r²SCAN predicts that a Ga atom (bonded to 5 O; to 4 O without the defect; 2.44 Å from the defect) at interstitial H (charge -1; as a hydroxyl; nearest metals Ga at 2.4 Å, Zn at 2.6 Å, In at 2.8 Å, Zn at 3.3 Å and Zn at 3.4 Å) in amorphous InGaZnO4 of low density (4.75 g/cm³) (remark: not checked against measurements; a learned potential made the glass; metals trap two of the electrons, and in HSE06 such forms are almost never as stable as charge +1; includes a lasting rearrangement of the glass; without the cell's charged background, about 0.2 eV higher per unit of positive charge; with the core hole its sign may differ) has an initial-state Ga 1s binding-energy shift (relative to its element's mean in the defect-free film) of -0.05 eV and an initial-state Ga 1s binding-energy shift (relative to the same atom without the defect) of -0.41 eV.